| Compound | System | Method | Remark | Quadrupole coupling C_Q of ¹⁷O [MHz] |
|---|---|---|---|---|
| low-density amorphous InGaZnO$_4$ (4.75 g/cm³) | O atom (bonded to 1 In, 1 Ga and 1 Zn at 1.81 to 2.05 Å), no defects, quench #1 | LAK on r2SCAN geometries | such values missed their lab check; a learned potential made the glass; the sign means little, as η is near 1 | -4.58 |